First-principles data

bare NiSi (010) substrate (Pnma axes, b < a, c), C atom (bonded to 2 C and 2 Co) of intact adsorbed dicobalt hexacarbonyl tert-butylacetylene, coverage 0.44 per nm² by r2SCAN+rVV10 (remark: the thin slab distorts; the surface is metastable, as it has a lower form; partly dissociated, with a bond stretched by over 18%; a bond of the surface opens) => shortest bond length C-C 1.39 Å, longest bond length C-C 1.53 Å, shortest bond length C-Co 2.03 Å, longest bond length C-Co 2.08 Å, height above the adsorbate-free surface's top heavy atom 2.9 Å